Computed values

Within BLYP, the (010) surface of YScGe2 (Pmc21) (16.7 Å film) (remark: doubtful: it includes the strain energy of another functional's geometry) is found to have a γ$_{surf}$ of 1.09 J/m².

The (100) surface of MoPtNi2 (I-4m2) (5.4 Å film) was studied in BEEF-vdW (remark: doubtful: it includes the strain energy of another functional's geometry), where its γ$_{surf}$ equals 2.50 J/m².